Simulation summary

| formula | space group | functional | conduction-band effective mass [m_e] |
|---|---|---|---|
| caesium hexachlorogermanate | Fm-3m | r2SCAN+rVV10 | 0.63 |
| LuBiCl$_6$ | R-3 | r2SCAN+rVV10 | 0.98 |